Within r2SCAN, an O atom (bonded to 2 In and 1 Zn; 3.72 Å from the defect) at an O vacancy holding one H (charge +1; as H on metal; the missing O was bonded to 1 In, 1 Ga and 1 Zn; nearest metals Ga at 2.0 Å, Zn at 2.0 Å, In at 2.5 Å, Zn at 3.2 Å and In at 3.4 Å) in amorphous InGaZnO4 (remark: such values missed their lab check; a learned potential made the glass) is found to have a quadrupole coupling C_Q of ¹⁷O of 4.95 MHz and a field-gradient asymmetry η of 0.34.
An O atom (neighbours Zn at 1.95 Å (which has 5 O), Zn at 2.04 Å (5 O), In at 2.15 Å (5 O), In at 2.27 Å (5 O); 2.74 Å from the defect) at interstitial H (charge -1; as H on metal; nearest metals In at 1.8 Å, Zn at 2.2 Å, Zn at 2.5 Å, Zn at 3.2 Å and In at 3.3 Å) in amorphous In-Ga-Zn-O (In:Ga:Zn = 5:1:6) was studied in HSE06 on r2SCAN geometries (remark: such values missed their lab check; a learned potential made the glass; usually not the lowest form at this charge), where its quadrupole coupling C_Q of ¹⁷O equals -2.44 MHz and its field-gradient asymmetry η equals 0.41.
Within r2SCAN, an O atom (bonded to 2 In and 1 Ga; 3.63 Å from the defect) at an O vacancy holding one H (charge -1; as H on metal; the missing O was bonded to 1 In, 1 Ga and 1 Zn; nearest metals In at 2.2 Å, In at 2.6 Å, Ga at 3.3 Å, Zn at 3.6 Å and Ga at 3.8 Å) in amorphous In-Ga-Zn-O (In:Ga:Zn = 2:1:1) (remark: such values missed their lab check; a learned potential made the glass; it may ionize in a larger cell; metals trap two of the electrons, and in HSE06 such forms are almost never as stable as charge +1; includes a lasting rearrangement of the glass) is found to have a quadrupole coupling C_Q of ¹⁷O of 4.30 MHz and a field-gradient asymmetry η of 0.35.
Within HSE06 on r2SCAN geometries, an O atom (bonded to 2 In, 1 Ga and 1 Zn at 1.95 to 2.35 Å) in amorphous In-Ga-Zn-O (In:Ga:Zn = 3:1:1) (pristine structure from quench run 2) (remark: such values missed their lab check; a learned potential made the glass; the sign means little, as η is near 1) is found to have a quadrupole coupling C_Q of ¹⁷O of 1.97 MHz.
An O atom (bonded to 4 In; 3.57 Å from the defect) at interstitial H (charge -1; as a hydroxyl; nearest metals In at 2.6 Å, In at 2.7 Å, In at 2.8 Å, In at 2.9 Å and In at 3.0 Å) in In<sub>2</sub>O<sub>3</sub> (amorphous) was studied in r2SCAN (remark: such values missed their lab check; a learned potential made the glass; metals trap two of the electrons, and in HSE06 such forms are almost never as stable as charge +1; includes a lasting rearrangement of the glass), where its quadrupole coupling C_Q of ¹⁷O equals 4.36 MHz and its field-gradient asymmetry η equals 0.11.
Within LAK on r2SCAN geometries, an O atom (bonded to 1 In, 1 Ga and 1 Zn; to 2 In, 1 Ga and 1 Zn without the defect; 2.62 Å from the defect) at interstitial H (charge -1; as H on metal; nearest metals Zn at 1.8 Å, In at 1.8 Å, In at 2.8 Å, Ga at 2.9 Å and In at 3.0 Å) in amorphous In-Ga-Zn-O (In:Ga:Zn = 4:1:1) (remark: such values missed their lab check; a learned potential made the glass; usually not the lowest form at this charge) is found to have a quadrupole coupling C_Q of ¹⁷O of -3.16 MHz.
Within LAK on r2SCAN geometries, an O atom (of a hydroxyl; neighbours Ga at 1.90 Å (which has 4 O), Zn at 2.04 Å (4 O); H at 0.981 Å; 0.98 Å from the defect) at interstitial H (charge +1; as a hydroxyl; nearest metals Ga at 2.4 Å, Zn at 2.6 Å, In at 2.6 Å, Ga at 3.1 Å and Ga at 3.5 Å) in amorphous In-Ga-Zn-O (In:Ga:Zn = 1:1:4) (remark: such values missed their lab check; a learned potential made the glass) is found to have a quadrupole coupling C_Q of ¹⁷O of -5.67 MHz and a field-gradient asymmetry η of 0.73.
Within r2SCAN, an O atom (bonded to 4 In; 2.63 Å from the defect) at interstitial H (charge -1; as H on metal; nearest metals In at 1.8 Å, In at 2.3 Å, In at 2.4 Å, Zn at 2.7 Å and In at 3.4 Å) in amorphous In-Ga-Zn oxide (In:Ga:Zn = 5:1:3) (remark: such values missed their lab check; a learned potential made the glass; usually not the lowest form at this charge; includes a lasting rearrangement of the glass) is found to have a quadrupole coupling C_Q of ¹⁷O of -1.33 MHz and a field-gradient asymmetry η of 0.87.
An O atom (bonded to 3 Zn; to 1 In and 3 Zn without the defect; 1.82 Å from the defect) at interstitial H (charge -1; as a hydroxyl; nearest metals Zn at 2.6 Å, In at 2.7 Å, In at 2.8 Å, Zn at 2.9 Å and Zn at 2.9 Å) in a-In-Zn-O (cation ratio In:Zn = 1:3) was studied in HSE06 on r2SCAN geometries (remark: such values missed their lab check; a learned potential made the glass; it may ionize in a larger cell; metals trap two of the electrons, and in HSE06 such forms are almost never as stable as charge +1), where its quadrupole coupling C_Q of ¹⁷O equals 2.51 MHz.
Within r2SCAN with semicore states, an O atom (bonded to 3 In and 1 Ga at 1.87 to 2.51 Å) in a-In-Ga-O (cation ratio In:Ga = 3:1) (pristine structure from quench run 1) (remark: such values missed their lab check; a learned potential made the glass) is found to have a quadrupole coupling C_Q of ¹⁷O of -3.26 MHz.
An O atom (bonded to 3 In and 1 Ga; 3.43 Å from the defect) at an O vacancy (charge 0; the missing O was bonded to 2 In and 1 Ga; nearest metals Ga at 1.6 Å, In at 1.9 Å, In at 2.4 Å, Ga at 3.0 Å and Ga at 3.4 Å) in a-In-Ga-O (cation ratio In:Ga = 1:2) was studied in HSE06 on r2SCAN geometries (remark: such values missed their lab check; a learned potential made the glass; the sign means little, as η is near 1), where its quadrupole coupling C_Q of ¹⁷O equals -2.34 MHz.
Within HSE06 on r2SCAN geometries, an O atom (bonded to 2 In and 2 Ga; to 1 In and 2 Ga without the defect; 3.23 Å from the defect) at an O vacancy holding one H (charge -1; as H on metal; the missing O was bonded to 2 In and 1 Zn; nearest metals In at 1.7 Å, In at 2.1 Å, Zn at 2.1 Å, In at 3.4 Å and In at 3.5 Å) in amorphous In-Ga-Zn oxide (In:Ga:Zn = 4:2:3) (remark: such values missed their lab check; a learned potential made the glass; metals trap two of the electrons, and in HSE06 such forms are almost never as stable as charge +1; the sign means little, as η is near 1) is found to have a quadrupole coupling C_Q of ¹⁷O of 2.96 MHz.
An O atom (bonded to 1 In and 3 Zn; 3.24 Å from the defect) at an O vacancy (charge +2; the missing O was bonded to 3 In; nearest metals In at 2.2 Å, In at 2.4 Å, In at 2.6 Å, In at 3.2 Å and Zn at 3.3 Å) in amorphous In-Zn oxide (In:Zn = 2:1) was studied in HSE06 on r2SCAN geometries (remark: such values missed their lab check; a learned potential made the glass), where its quadrupole coupling C_Q of ¹⁷O equals 1.80 MHz.